{"compound": "cyclo[CCH2CHCHCH]* → cyclo[CCHCHCHCH]* + H* on Hf/N-terminated HfN(100)", "method": "optB88-vdW//rev-vdW-DF2", "remark": "not checked against measurements", "reaction energy (each species adsorbed separately) [eV]": -1.03}
{"compound": "amorphous-phase GaF3", "system": "reaction Ga(PMe3)* + 3 F* → Ga vacancy + GaF3(PMe3)(g) at a top Ga atom (originally bonded to 5 F), 1.39 nm² surface cell", "method": "r2SCAN+rVV10", "remark": "not checked against measurements; a state may be metastable; one site of one small amorphous model", "desorption energy of the etch product [eV]": 3.18}